First-principles data

compound; symmetry; system; method; result
tetragonal Mg2OSc2Si2; I4/mmm, no. 139; -; PBEsol; "density of states N(E) averaged over approximately EF ± 0.2 eV 0.185 states/eV per atom; polycrystalline shear modulus in the Voigt-Reuss-Hill approximation 50.84 GPa; E_Hill 127.6 GPa; stiffness matrix element C11 192.2 GPa; stiffness matrix element C12 41.25 GPa; stiffness matrix element C13 44.90 GPa"
hexagonal BSiTa2; P6_3/mmc, no. 194; -; SCAN; density of states N(E) averaged over approximately EF ± 0.2 eV 0.409 states/eV per atom
orthorhombic InNiSn; Imma, no. 74; -; PBEsol; "density of states N(E) averaged over approximately EF ± 0.2 eV 0.471 states/eV per atom; Drude plasma energy ħω_p averaged over directions 6.054 eV; ⟨ρλ⟩ (orientational average) 10.99 10⁻¹⁶ Ω m²"
RuB2-type osmium diboride; -; P = 6 GPa; HSE06; density of states N(E) averaged over approximately EF ± 0.2 eV 0.132 states/eV per atom
cubic CoGe2 (cobalt digermanide); Fm-3m, no. 225; -; optB88-vdW; "density of states N(E) averaged over approximately EF ± 0.2 eV 0.494 states/eV per atom; mean magnitude of the group velocity on the Fermi surface 5.816 10⁵ m/s"
antiperovskite InLa3O; Pm-3m, no. 221; P = 0.5 GPa; PBEsol; density of states N(E) averaged over approximately EF ± 0.2 eV 0.617 states/eV per atom
monoclinic ordered Hf0.5ZrTi0.5N; Pm, no. 6; -; r²SCAN+SOC; density of states N(E) averaged over approximately EF ± 0.2 eV 0.438 states/eV per atom
cubic Ti3W5; Im-3m, no. 229; -; PBEsol; "density of states N(E) averaged over approximately EF ± 0.2 eV 1.253 states/eV per atom; polycrystalline shear modulus in the Voigt-Reuss-Hill approximation 65.61 GPa; E_Hill 180.1 GPa; stiffness matrix element C11 322.6 GPa; stiffness matrix element C12 190.6 GPa; stiffness matrix element C44 65.35 GPa"
orthorhombic AuPd2Sc2Zn; Amm2, no. 38; -; PBEsol; "density of states N(E) averaged over approximately EF ± 0.2 eV 0.458 states/eV per atom; polycrystalline shear modulus in the Voigt-Reuss-Hill approximation 45.67 GPa; E_Hill 122.6 GPa; Voigt-Reuss-Hill Poisson ratio ν_VRH 0.342; longitudinal sound velocity vl (polycrystalline) 4.504 km/s; transverse sound velocity vt of the polycrystalline aggregate 2.206 km/s"
orthorhombic Nb2Si4TiW; Pmm2, no. 25; -; r²SCAN+SOC; density of states N(E) averaged over approximately EF ± 0.2 eV 0.442 states/eV per atom
tetragonal BaSbSr; P4/nmm, no. 129; -; PBEsol; "density of states N(E) averaged over approximately EF ± 0.2 eV 1.616 states/eV per atom; Drude plasma energy ħω_p averaged over directions 2.219 eV; ab-plane unscreened plasma frequency 1.840 eV; ⟨ρλ⟩ (orientational average) 21.64 10⁻¹⁶ Ω m²; in-plane ρ0 × λ (⊥ c) 30.38 10⁻¹⁶ Ω m²; ρ0λ along c 13.73 10⁻¹⁶ Ω m²"
tetragonal Ag3Al4Ti; P4/mmm, no. 123; lattice parameters set to Ag3CoAl4 values; PBEsol; density of states N(E) averaged over approximately EF ± 0.2 eV 0.309 states/eV per atom
trigonal IrRh; P-3m1, no. 164; -; vdW-DF3-opt1; "density of states N(E) averaged over approximately EF ± 0.2 eV 1.411 states/eV per atom; mean magnitude of the group velocity on the Fermi surface 4.334 10⁵ m/s"
tetragonal ZrS (zirconium monosulfide); P4/nmm, no. 129; -; optB88-vdW; "density of states N(E) averaged over approximately EF ± 0.2 eV 0.633 states/eV per atom; mean magnitude of the group velocity on the Fermi surface 5.148 10⁵ m/s"
TaTiNb4Si4; P4/m; -0.5% biaxial strain in the (001) plane; rev-vdW-DF2; density of states N(E) averaged over approximately EF ± 0.2 eV 0.539 states/eV per atom
Ta2Al; Fmmm; on the lattice of Mo2Al; r²SCAN; "density of states N(E) averaged over approximately EF ± 0.2 eV 0.711 states/eV per atom; mean magnitude of the group velocity on the Fermi surface 4.786 10⁵ m/s; Drude plasma energy ħω_p averaged over directions 5.937 eV; ⟨ρλ⟩ (orientational average) 8.344 10⁻¹⁶ Ω m²"